Q: What does r2SCAN give for BiPd4Pt (100) in C2/m (9.3 Å film)?
A: The density of states N(E) averaged over approximately EF ± 0.2 eV is 0.670 states/eV per atom.

Q: What does PBEsol give for RhLaSi (001) in P2_13 (9.5 Å film)?
A: The density of states N(E) averaged over approximately EF ± 0.2 eV is 0.756 states/eV per atom.

Q: What does HSE06 give for W3Zr3N4 (100) in C2 (3.9 Å film)?
A: The density of states N(E) averaged over approximately EF ± 0.2 eV is 0.419 states/eV per atom.

Task: estimate the HSE06 result for the (100) surface of Pt3Si in Pnma (5.5 Å film).
Answer: density of states N(E) averaged over approximately EF ± 0.2 eV 0.478 states/eV per atom

Task: estimate the r²SCAN+rVV10 result for Ni5V in Cmmm.
Answer: density of states N(E) averaged over approximately EF ± 0.2 eV 1.063 states/eV per atom

Q: What does r2SCAN give for ordered LaP0.2Sb0.8 (110) in I4/mmm (12.7 Å film)?
A: The density of states N(E) averaged over approximately EF ± 0.2 eV is 0.054 states/eV per atom.

Q: What does r2SCAN give for the (001) surface of YAu4 in C2/m (9.4 Å film)?
A: The density of states N(E) averaged over approximately EF ± 0.2 eV is 0.323 states/eV per atom.

Task: estimate the r2SCAN result for Ru3Cr (0001) in P6_3/mmc (10.6 Å film) (remark: doubtful).
Answer: density of states N(E) averaged over approximately EF ± 0.2 eV 1.115 states/eV per atom, spin polarization near the Fermi level 12.37 % and maximum local spin moment 3.209 μ_B

Task: estimate the HSE06 result for a (110) film of Mg2ZrTi (about 8 Å thick, with Zn for the outermost Mg).
Answer: density of states N(E) averaged over approximately EF ± 0.2 eV 0.679 states/eV per atom

Task: estimate the rev-vdW-DF2 result for a (10-10)-oriented film of Y3Sb2Te (about 11 Å thick ({211} on the underlying cubic axes)).
Answer: density of states N(E) averaged over approximately EF ± 0.2 eV 0.725 states/eV per atom

Task: estimate the HSE06 result for a (001)-oriented film of CuAg4 (about 11 Å thick ({103} on the underlying tetragonal axes), with Zn for the outermost Ag).
Answer: density of states N(E) averaged over approximately EF ± 0.2 eV 0.196 states/eV per atom

Task: estimate the vdW-DF3-opt2 result for Au4Pd4Hf (110) in I4/mmm (12.2 Å film).
Answer: density of states N(E) averaged over approximately EF ± 0.2 eV 0.287 states/eV per atom

Q: What does PBEsol give for Ca8Sr4Ba (110) in C2/m (10.3 Å film)?
A: The density of states N(E) averaged over approximately EF ± 0.2 eV is 1.453 states/eV per atom.

Task: estimate the HISS+SOC result for LaCaS2 in P4/mmm.
Answer: density of states N(E) averaged over approximately EF ± 0.2 eV 0.249 states/eV per atom and mean Fermi speed 9.238 10⁵ m/s

Q: What does r2SCAN give for AlPdMgBa (11-20) in R3m (6.7 Å film)?
A: The density of states N(E) averaged over approximately EF ± 0.2 eV is 0.831 states/eV per atom.

Q: What does r2SCAN give for ordered Zr0.75Ti0.25Rh (110) in P4/mmm (11.0 Å film)?
A: The density of states N(E) averaged over approximately EF ± 0.2 eV is 0.816 states/eV per atom.

Task: estimate the r2SCAN result for the (110) surface of Zr2Cu in I4/mmm (9.0 Å film).
Answer: density of states N(E) averaged over approximately EF ± 0.2 eV 1.246 states/eV per atom

Q: What does PBEsol give for the (100) surface of SrLaCo in Cmcm (7.8 Å film)?
A: The density of states N(E) averaged over approximately EF ± 0.2 eV is 1.111 states/eV per atom, the spin polarization near the Fermi level is 4.33 % and the maximum local spin moment is 0.533 μ_B.

Q: What does HSE06 give for the (101) surface of CoPt4Ni in P4/mmm (10.5 Å film)?
A: The density of states N(E) averaged over approximately EF ± 0.2 eV is 0.338 states/eV per atom, the spin polarization near the Fermi level is -5.46 % and the maximum local spin moment is 2.461 μ_B.

Q: What does HSE06 give for AlFe3Ge (10-11) in R-3m (8.4 Å film)?
A: The density of states N(E) averaged over approximately EF ± 0.2 eV is 0.416 states/eV per atom, the spin polarization near the Fermi level is 0.07 % and the maximum local spin moment is 2.838 μ_B.

Q: What does r2SCAN give for Pt2Ta (001) in Immm (12.7 Å film)?
A: The density of states N(E) averaged over approximately EF ± 0.2 eV is 0.820 states/eV per atom.

Q: What does SOGGA give for the (110) surface of Heusler TiPd2Al in Fm-3m (6.6 Å film) (remark: doubtful)?
A: The density of states N(E) averaged over approximately EF ± 0.2 eV is 0.652 states/eV per atom.

Q: What does HSE12s give for the (10-10) surface of Y6Ga2Al in P-62m (13.5 Å film)?
A: The density of states N(E) averaged over approximately EF ± 0.2 eV is 0.947 states/eV per atom.

Q: What does PBEsol give for the (10-10) surface of Pd6Ge2S in P-62m (17.9 Å film)?
A: The density of states N(E) averaged over approximately EF ± 0.2 eV is 0.392 states/eV per atom.